## WSe2, PKA on the W sublattice, 2H polytype (6 Se neighbours), 150-atom box at 0 K on the r2SCAN+rVV10 lattice, knock-on velocity parallel to [-1 0.5 0.5 0.29], 24° from head-on at a bonded neighbour, clearing the Se atom 2.3 Å ahead by 1.0 Å, single 35.7 eV knock-on run
r²SCAN results
remark: not checked against measurements
max. PE over trajectory frames (perfect lattice taken as zero): 27.10 eV

## Sb2Te3, recoiling Sb atom, tetradymite structure, bonded to 6 Te, 140-atom cell at 0 K, at r2SCAN+rVV10's lattice, kicked along [-0.07 1 -0.93 -0.04], 44° from pointing at a bonded neighbour, on a line that passes 2.0 Å from the Sb atom 3.8 Å ahead, one trajectory after a recoil of 9.95 eV
PBEsol on r2SCAN geometries results
remark: not checked against measurements
max. PE over trajectory frames (perfect lattice taken as zero): 6.37 eV